We ran binary-encounter-Bethe (BEB) theory on G0W0 levels//ωB97X-D3(BJ) on gaseous C2N2 (name: cyanogen) (remark: not checked against measurements) and found that its total electron-impact ionization cross section at 200 eV is 4.94 Å², its total electron-impact ionization cross section at 500 eV is 3.02 Å² and its total electron-impact ionization cross section at 1000 eV is 1.86 Å².

When gaseous CF3OH (name: trifluoromethanol) is calculated with binary-encounter-Bethe (BEB) theory on G0W0 levels//ωB97X-D3(BJ) (remark: not checked against measurements), the total electron-impact ionization cross section at 200 eV is 6.23 Å², the total electron-impact ionization cross section at 500 eV is 4.16 Å² and the total electron-impact ionization cross section at 1000 eV is 2.66 Å².